First-principles data

tetragonal Sn (110)/trigonal SnS₂ (0001) interface; r2SCAN+rVV10; shortest interatomic distance across the interface 2.82 Å; interfacial dipole -0.72 eV
rhombohedral PdCoO₂ (01-15)/rhombohedral InSe (0001) interface; r2SCAN+rVV10; shortest interatomic distance across the interface 2.38 Å; interfacial dipole -0.35 eV
P63/mmc Nb2GaC(0001) on P-3m1 SrMg2As2(10-11); r2SCAN+rVV10; shortest interatomic distance across the interface 2.58 Å; interfacial dipole 2.32 eV
orthorhombic ZnCl₂ (110)/monoclinic B₄C (010) interface; r2SCAN+rVV10; shortest interatomic distance across the interface 1.85 Å
orthorhombic LaRh (010)/monoclinic La₂SiO₅ (10-1) interface; r2SCAN+rVV10; shortest interatomic distance across the interface 2.38 Å; interfacial dipole 0.37 eV
P-6m2 WC(10-10) on F-43m CdTe(100); r2SCAN+rVV10; shortest interatomic distance across the interface 2.23 Å; interfacial dipole 0.08 eV
hexagonal V₂AlC (0001)/tetragonal FeGa₃ (111) interface; r2SCAN+rVV10; shortest interatomic distance across the interface 2.39 Å; interfacial dipole 0.61 eV
cubic BaSe (100)/orthorhombic BaAu₂P₄ (001) interface; r2SCAN+rVV10; shortest interatomic distance across the interface 2.40 Å
rhombohedral PtTe (0001)/orthorhombic FeSe₂ (010) interface; r2SCAN+rVV10; shortest interatomic distance across the interface 3.05 Å; interfacial dipole -0.28 eV
perovskite Ti₃AlN (111)/trigonal HfS₂ (0001) interface; r2SCAN+rVV10; shortest interatomic distance across the interface 2.35 Å; interfacial dipole -0.67 eV
rhombohedral Ti₅Al₂C₃ (0001)/cubic BAs (110) interface; r2SCAN+rVV10; shortest interatomic distance across the interface 2.21 Å; interfacial dipole -0.06 eV
P6/mmm ZrB2(11-20) on P42/nmc ZrO2(001); r2SCAN+rVV10; shortest interatomic distance across the interface 2.01 Å; interfacial dipole -0.83 eV
cubic GeTe (100)/cubic CoCr₂O₄ (100) interface; r2SCAN+rVV10; shortest interatomic distance across the interface 1.84 Å; interfacial dipole -0.82 eV
cubic Fe₃O₄ (110)/cubic InP (110) interface; r2SCAN+rVV10; shortest interatomic distance across the interface 2.22 Å; interfacial dipole 0.14 eV
Im-3m Ta(110) on F-43m CdSe(110); r2SCAN+rVV10; shortest interatomic distance across the interface 2.56 Å; interfacial dipole 0.28 eV
Fm-3m ScSe(100) on P4/nmm ThOS(001); r2SCAN+rVV10; shortest interatomic distance across the interface 2.54 Å; interfacial dipole -1.65 eV